DFT results

According to DFT (PBEsol), Sc2Ta2Al3GaSi4 (C2) (remark: doubtful: it includes the strain energy of another functional's geometry) has a formation energy referenced to the C2 phases of ScTaGa2Si2 and ScTaAl2Si2 of 2.044 meV/atom.